Computed values

We ran r²SCAN ΔSCF on r²SCAN+rVV10 geometries on a C atom (in CF2; bonded to 2 F, and to O and Si of the surface) of reacted CF2 (turned into CHF2O (with OH from the slab, on Si)) on OH-terminated α-quartz SiO2(0001) with 9.7 OH nm⁻² as geminal silanols (coverage 0.70 × 10¹⁴ cm⁻²) (remark: not checked against measurements; other products may be lower) and found that its core-level C 1s binding-energy shift (relative to C bonded to 2 F in gaseous CF2) is -2.22 eV, its initial-state part of the C 1s shift (relative to C bonded to 2 F in gaseous CF2) is 0.19 eV and its final-state (screening) part of the C 1s shift (relative to C bonded to 2 F in gaseous CF2) is -2.41 eV.